{"compound": "acetylacetone (enol) adsorbed on fluorinated bixbyite Y2O3(111), with 9.3 F per nm²", "system": "coverage 0.52 per nm², intact", "method": "r2SCAN+rVV10", "remark": "one of several forms of this termination; at best metastable, as a reacted form is lower in r2SCAN+rVV10", "shortest bond from adsorbate O to surface Y [Å]": 2.28, "shortest bond from adsorbate C to surface O [Å]": 1.44, "largest change in C-C bond length on adsorption [Å]": 0.123, "largest change in C-O bond length on adsorption [Å]": 0.118, "largest change in O-H bond length on adsorption [Å]": -0.034}